| Crystal | Symmetry | System | Theory | Length of the most stretched Cd–Se bond at 0% tensile strain [Å] | Length of the most stretched Cd–Se bond at 1% tensile strain [Å] | Length of the most stretched Cd–Se bond at 2.5% tensile strain [Å] | Length of the most stretched Cd–Se bond at 5% tensile strain [Å] | Length of the most stretched Cd–Se bond at 7.5% tensile strain [Å] | Length of the most stretched Cd–Se bond at 10% tensile strain [Å] |
|---|---|---|---|---|---|---|---|---|---|
| cadmium(II) selenide | F-43m | under uniaxial tension along [110], all other stress components relaxed | DFT-r2SCAN | 2.654 | 2.659 | 2.665 | 2.678 | 2.693 | 2.710 |